When gaseous GeCl3(OMe) (name: trichloro(methoxy)germane) is calculated with G0W0@ωB97X-D3(BJ)//ωB97X-D3(BJ) (remark: not checked against measurements), the binding energy of occupied level 12 (counted from the highest, with levels of like energy grouped) is 23.0 eV, the binding energy of occupied level 13 (counted from the highest, with levels of like energy grouped) is 25.4 eV, the binding energy of occupied level 14 (counted from the highest, with levels of like energy grouped) is 26.6 eV and the binding energy of occupied level 15 (counted from the highest, with levels of like energy grouped) is 31.6 eV.
We ran G0W0@ωB97X-D3(BJ)//ωB97X-D3(BJ) on gaseous GeMe3(O2CH) (name: (formato)trimethylgermane) (remark: not checked against measurements) and found that its binding energy of occupied level 12 (counted from the highest, with levels of like energy grouped) is 20.4 eV, its binding energy of occupied level 13 (counted from the highest, with levels of like energy grouped) is 22.4 eV, its binding energy of occupied level 14 (counted from the highest, with levels of like energy grouped) is 23.4 eV, its binding energy of occupied level 15 (counted from the highest, with levels of like energy grouped) is 30.7 eV and its binding energy of occupied level 16 (counted from the highest, with levels of like energy grouped) is 33.1 eV.